Compound, Space group, System, Functional, Remark, Result
a-InGaZnO4 at a low density of 4.75 g/cm³, -, "Zn atom (bonded to 4 O; 3.54 Å from the defect) at an O vacancy (charge 0; the missing O was bonded to 1 In, 1 Ga and 1 Zn; nearest metals In at 1.5 Å, Zn at 1.7 Å, Ga at 2.7 Å, Zn at 2.9 Å and Zn at 3.5 Å)", HSE06 on r2SCAN geometries, such values missed their lab check; a learned potential made the glass; includes a lasting rearrangement of the glass, ⁶⁷Zn C_Q -27.4 MHz
subsurface interstitial O under the Ir(111) surface, -, "the most weakly bound atom of an adsorbed layer of 5.2 O atoms/nm² (3 per cell), with the others left on the surface, most stable site up to 2.15 Å deep", r2SCAN+rVV10 on rescaled rev-vdW-DF2 geometries, the same calculation in rev-vdW-DF2 missed its lab check on pure metals, energy relative to adsorbed O 2.78 eV
gaseous SbCl2(SMe)⁺, -, "doublet, cation of: dichloro(methanethiolato)antimony", ωB97X-D3(BJ), -, Hirshfeld spin population on the methanethiolato ligand 0.95
amorphous In-Ga-O with In:Ga = 2:1, -, "O atom (bonded to 1 In and 2 Ga; to 2 In and 2 Ga without the defect; 2.77 Å from the defect) at an O vacancy holding one H (charge +1; as H on metal; the missing O was bonded to 2 In and 1 Ga; nearest metals In at 2.0 Å, In at 2.1 Å, Ga at 2.8 Å, In at 3.1 Å and Ga at 3.2 Å)", DFT (r2SCAN), "such values missed their lab check; a learned potential made the glass; includes a lasting rearrangement of the glass; the sign means little, as η is near 1", NQCC C_Q for ¹⁷O 5.27 MHz; electric field gradient asymmetry parameter 0.93
polar o-ZrO2 with 6.25% of the cations replaced by Mg and 3.12% of the O sites left vacant as compensation, -, "at zero stress, one Zr30Mg2O62 SQS realization, spatially uniform switching, roles of polar and spacer layers exchanged", r2SCAN+rVV10, -, mean anion displacement relative to the cations 0.471 Å; effective anion charge averaged over the switching path -1.98 e
α-Al2O3, R-3c, "Br on O's site, net spin 1 μB at charge +2 and 0 μB at charge +1, in a metastable form at charge +1", DD-r2SCAN, one charge is never the lowest (negative U); such values missed their lab check, "vertical optical emission energy, conduction band to defect, charge +2 before capture 6.50 eV; E_opt (vertical), electron photoionization to the conduction band from charge +1 9.51 eV; vertical emission energy for radiative hole capture at charge state +1 0.64 eV; E_abs for hole photoemission to the valence band from q = +2 (vertical) 3.65 eV"
tetragonal (P42/nmc) HfO2 doped with 12.5 at.% Si (cation basis), -, "unstressed, disorder represented by a single Hf28Si4O64 quasirandom cell", r2SCAN+rVV10, "the tetragonal cell is distorted, and is tetragonal only on average", Si effective coordination number 4.2; average bond length l_av of Si 1.685 Å; Hf effective coordination number 6.3; average bond length l_av of Hf 2.112 Å; O effective coordination number 2.7; average bond length l_av of O 2.008 Å
gaseous NFBr2, -, name: dibromofluoroamine, ωB97X-D3(BJ), -, ZPE 0.190 eV
"(110) surface of tungsten, initially bare, with 3.5 chlorine atoms added per square nanometer", -, "recoil ejection of Cl from the surface, outermost Cl atom with 3 Cl-W bonds to the surface, recoil along the outward surface normal, 0.85 nm² cell, 0 K", r2SCAN molecular dynamics, "this method missed its lab check on differences between elements' cohesive energies; from the kinematics of one elastic head-on hit from behind, so not a sputtering threshold", minimum He ion energy needed to transfer the threshold recoil energy 11.9 eV; minimum Ne ion energy needed to transfer the threshold recoil energy 4.71 eV; minimum Ar ion energy needed to transfer the threshold recoil energy 4.37 eV; minimum Kr ion energy needed to transfer the threshold recoil energy 5.21 eV; minimum Xe ion energy needed to transfer the threshold recoil energy 6.51 eV; threshold electron energy for knock-on ejection 66.1 keV
extra Ru atom in organosilicate low-k glass (SiCOH) with one methyl group bonded to each Si, -, "charge state q = +2, electron chemical potential at midgap, average over the cells' most stable sites", DFT (r2SCAN), not checked against measurements; the glass is a bond-switching model, formation energy in the Ru-rich limit (bulk Ru reference) 7.26 eV; solution energy with a gas-phase Ru atom as reference 0.98 eV
polar orthorhombic (Pca21) ZrO2 with Ni on 6.25% of the cation sites and compensating vacancies on 3.12% of the O sites, -, "stress-free, one quasi-random Zr30Ni2O62 cell", r2SCAN+rVV10, -, density 5.905 g/cc; effective polar phonon wavenumber 286 cm^-1
Sc(CH3NC(CH3)NCH2)* → Sc* + CH3NC(CH3)NCH2* over the Al/Sc-terminated Al3Sc (111) surface, -, -, harmonic transition-state theory on rev-vdW-DF2, this method missed its lab check on barriers; no saddle was found on the path, "base-10 logarithm of the forward reaction rate constant in s⁻¹ at 200 °C 0.9; base-10 logarithm of the forward reaction rate constant in s⁻¹ at 300 °C 3.0; base-10 logarithm of the forward reaction rate constant in s⁻¹ at 400 °C 4.4; log10 of the site-normalized backward rate constant in s⁻¹ at unit coverages, 300 °C 10.6"
Mo(110): cyclo[CCCHCH(O)CHCH]* → cyclo[CCCCHCH(O)CH]* + H*, -, -, r2SCAN+rVV10//rev-vdW-DF2, the same calculation in rev-vdW-DF2 missed its lab check, activation barrier relative to the adsorbed reactant 1.35 eV
gas-phase reaction Co(MeCp)2 + NH3 → Co(MeCp)(NH2) + MeCpH, -, -, ωB97M-V//PBE0-D3(BJ), "not checked against measurements; unsure, as CCSD(T) disagrees; a ground state's spin is unsure", "reaction enthalpy change, ΔH_rxn (298 K) 122.8 kJ mol⁻¹; ΔG (298 K, 1 bar) 102 kJ mol⁻¹; ΔG (500 K, 1 bar) 88 kJ mol⁻¹; ΔG (700 K, 1 bar) 74 kJ mol⁻¹"
gaseous SiHFI2, -, name: fluorodiiodosilane, ωB97M-V//ωB97X-D3(BJ), -, contribution of iodine 5p atomic orbitals to the molecular orbital that loses an electron on vertical ionization 99 %; RMS radius of the vertically ionized orbital 2.5 Å
"Ru (0001), bare", -, "MoO2Cl2 adsorbed on a full inhibitor layer of (dimethylamino)trimethylsilane (bound by SiMe3(NMe2) → SiC5H14N* + ½ H2; 1.9 per nm²), less one molecule per cell,, in-plane cell area 1.57 nm²", r2SCAN+rVV10, -, nearest-neighbor distance from the molecule's Cl to surface Ru 2.42 Å; nearest-neighbor distance from the molecule's O to surface Ru 2.04 Å; nearest-neighbor distance from the molecule's Mo to surface Ru 2.44 Å; height of the precursor Mo atom above the topmost heavy atom of the undisturbed layer -2.3 Å; Q_Bader(adsorbate) -1.00 e
"clean NiSi(010) (Pnma setting, b the shortest axis)", -, "reaction SiMe3(NMe2) → SiMe3* + NMe2* (SiMe3(NMe2) = (dimethylamino)trimethylsilane), in-plane cell area 1.13 nm²", rev-vdW-DF2//r2SCAN+rVV10, r2SCAN+rVV10 missed its lab check on barriers; the slab has a lower form, activation energy E_a referenced to the adsorbed state 0.94 eV; energy of the transition state with respect to the separated reactants -0.34 eV
CH3NCH2* → CH3NCH* + H* on Al/Ni-terminated NiAl(110), -, -, optB88-vdW//rev-vdW-DF2, not checked against measurements, reaction energy with each species adsorbed separately -0.01 eV
"HfO2 in the antipolar orthorhombic phase, space group Pbca (No. 61)", -, "lattice-matched to the polar phase's (011) plane under -1% biaxial strain, in its own preferred orientation by energy", DFT-PBEsol, not checked against measurements, shortest pseudocubic lattice parameter 4.992 Å; second-longest pseudocubic lattice parameter 5.041 Å; longest pseudocubic lattice parameter 5.176 Å
HfO2/In-terminated InP(001), -, Hf atom (bonded to 7 O at 2.05 to 2.23 Å; 1.8 Å into the amorphous HfO2 from the interface) in a stack, HSE06 ΔSCF, atoms' shifts narrowly missed their lab check; one small model of the interface; the frozen core made Hf's shifts 21% too large in test molecules, Hf 4f CLS vs. mean BE inside a-HfO2 -0.27 eV
single Ni adatom on suspended graphene with a six-atom vacancy formed by removing one hexagonal ring, -, -, r2SCAN+rVV10, this method missed its lab check, "binding energy at the global-minimum site with respect to the free atom, positive if bound 6.06 eV; ΔE at the most stable site vs. bulk Ni -1.21 eV; energy of the lowest-energy site referenced to the adatom on the pristine sheet -4.87 eV"
wurtzite GaN, -, "molybdenum substituting for gallium (Mo_{Ga}), total magnetic moment 1 μB for q = +2 and 2 μB for q = +1", DD-r2SCAN, such values missed their lab check, "Franck–Condon energy E_FC in final charge state +2, from the ground-state geometry of initial charge state +1 0.65 eV; Huang–Rhys factor S for relaxation in charge state +2 from the geometry of charge state +1 10; ħω_eff, charge state q = +2, along the +2/+1 configuration coordinate 58 meV; Franck–Condon energy E_FC in final charge state +1, from the ground-state geometry of initial charge state +2 0.65 eV; Huang–Rhys factor S for relaxation in charge state +1 from the geometry of charge state +2 10; ħω_eff, charge state q = +1, along the +2/+1 configuration coordinate 57 meV"
RuAl, Pm-3m, "vacancy-mediated platinum diffusion, replacing ruthenium, with a ruthenium-site vacancy as its partner", PBEsol on r2SCAN geometries, not checked against measurements; activation energies built on it missed their lab check, "migration energy for three-dimensional diffusion 2.52 eV; E_saddle,max (solute hops) − E_min (solute–vacancy pair) 2.52 eV"
oxygen vacancy (V_O) close to the interface between amorphous Al2O3 and amorphous InGaZnO4, -, "2.0 Å into the amorphous Al2O3 from interface 1, total charge +2, reaction: H in the O vacancy + H on a nearby anion → the vacancy + H2", DFT (r2SCAN), one path at one site in one model; only H's modes are counted; not checked against measurements, "zero-point energy correction to the forward activation energy, with hydrogen -0.140 eV; zero-point energy of the transition state minus that of the reactant state, with deuterium -0.099 eV; zero-point energy correction to the reverse barrier for hydrogen -0.045 eV; zero-point shift of the backward barrier, ²H -0.032 eV; ZPE correction to ΔE_rxn with ordinary hydrogen (protium) -0.095 eV; ZPE correction to the reaction energy (D) -0.067 eV"